First-principles data

| Formula | Symmetry | System | Theory | Remark | Result |
|---|---|---|---|---|---|
| Ga5NP3As | Imm2 | - | PET-OMAD-S (machine-learned potential) | - | lowest optical phonon at the zone centre (negative if imaginary) 63.83 cm⁻¹; mean lattice thermal conductivity at 300 K 17.20 W/(m K); mean lattice thermal conductivity at 300 K with a single isotope of each element 17.54 W/(m K) |
| HfTiFe4 | F-43m | - | SevenNet-0 (machine-learned potential) | - | lowest optical phonon at the zone centre (negative if imaginary) 106.5 cm⁻¹ |
| cubic VRhSb | F4̄3m | - | hybrid DFT (HSE06) | doubtful: the cells may be in different spin or electronic states, so their differences needn't come from the stated change | lowest optical phonon at the zone centre (negative if imaginary) 181.4 cm⁻¹ |
| Ta3In | Pm-3n | at 6 GPa | DFT (LDA) | doubtful | lowest optical phonon at the zone centre (negative if imaginary) 62.93 cm⁻¹ |